Computed values

PET-OMat-S (machine-learned potential) run on intermetallic RuIrGaAl (P4mm), (110) surface plane, 4.2 Å thin film finished: surface energy γ = 1.93 J/m2
DFT (PBE) run on HfSnO₄ (hafnium tin oxide) (P2₁/c), (010) surface plane, 7.2 Å thin film (remark: doubtful: it includes the strain energy of another functional's geometry) finished: surface energy γ = 1.22 J/m2
DFT (LDA) run on α-cristobalite-like CO2 (P41212), (001) surface, 12.7 Å film (remark: doubtful: it includes the strain energy of another functional's geometry) finished: surface energy γ = -0.13 J/m2
PET-MAD-S 1.6+D3(BJ) (machine-learned potential) run on LuF3 (P-3c1), (0001) surface, 6.8 Å film finished: surface energy γ = 0.79 J/m2
DFT (r2SCAN) run on Th2CeO6 (Immm), (001) surface, 17.5 Å film finished: surface energy γ = 1.38 J/m2
DFT (PBEsol) run on intermetallic Hf₂Ga (I4/mcm), (101) surface plane, 8.3 Å thin film (remark: doubtful: it includes the strain energy of another functional's geometry) finished: surface energy γ = 2.01 J/m2
DFT (PBE) run on α-gallium oxide, (10-11) surface plane, 6.2 Å thin film (remark: doubtful: it includes the strain energy of another functional's geometry) finished: surface energy γ = 0.85 J/m2
DFT (PBEsol) run on ZrTaN2 (C2/m), (010) surface, 4.6 Å film finished: surface energy γ = 2.62 J/m2
r2SCAN+rVV10 run on Pb4TeSSe2 (I4/mmm), (100) surface, 9.2 Å film (remark: doubtful: it includes the strain energy of another functional's geometry) finished: surface energy γ = 0.39 J/m2
DFT (r2SCAN) run on NbN (I41md), (110) surface, 13.4 Å film finished: surface energy γ = 2.95 J/m2
DFT (PBEsol) run on GeBiTe₂ (R-3m), (11-20) surface plane, 8.3 Å thin film finished: surface energy γ = 0.35 J/m2
SevenNet-l3i5 (machine-learned potential) run on TiSiC2 (P3m1), (11-20) surface, 8.1 Å film finished: surface energy γ = 1.62 J/m2
DFT (PBEsol) run on CoNiGeSi (Pmc2₁), (010) surface plane, 17.5 Å thin film finished: surface energy γ = 2.22 J/m2
DFT (PBE) run on rock-salt ZrN (Fm-3m), (110) surface, 9.7 Å film (remark: doubtful: it includes the strain energy of another functional's geometry) finished: surface energy γ = 2.56 J/m2
PET-OMat-S (machine-learned potential) run on Nb₂AlN₃ (niobium aluminum nitride) (C2/m), (100) surface plane, 4.7 Å thin film finished: surface energy γ = 2.56 J/m2
SevenNet-l3i5 (machine-learned potential) run on intermetallic TiMo (Cmmm), (100) surface plane, 6.3 Å thin film finished: surface energy γ = 2.09 J/m2
PET-OMat-S (machine-learned potential) run on L12 Fe₃Ga, (111) surface plane, 6.3 Å thin film finished: surface energy γ = 1.83 J/m2
DFT (PBEsol) run on intermetallic AuAg (R-3m), (11-20) surface plane, 5.8 Å thin film (remark: doubtful: it includes the strain energy of another functional's geometry) finished: surface energy γ = 1.21 J/m2
AM05 run on intermetallic LaCu₂ (P6/mmm), (10-11) surface plane, 13.2 Å thin film (remark: doubtful: it includes the strain energy of another functional's geometry) finished: surface energy γ = 1.23 J/m2
PET-MAD-S 1.6+D3(BJ) (machine-learned potential) run on Si₂GeN₄ (P2₁/m), (010) surface plane, 5.9 Å thin film finished: surface energy γ = 2.85 J/m2
DFT (PBE) run on Sr3CrN3 (P63/m), (0001) surface, 10.5 Å film (remark: doubtful) finished: surface energy γ = 0.61 J/m2
CHGNet 0.3.0 (machine-learned potential) run on Si₂CGe (R3m), (11-20) surface plane, 8.4 Å thin film finished: surface energy γ = 0.60 J/m2
SevenNet-0 (machine-learned potential) run on MnCoB2 (Pmn21), (100) surface, 9.0 Å film finished: surface energy γ = 2.49 J/m2
DFT (PBEsol) run on HgZnTe₂ (mercury zinc telluride) (P3m1), (11-20) surface plane, 8.9 Å thin film finished: surface energy γ = 0.18 J/m2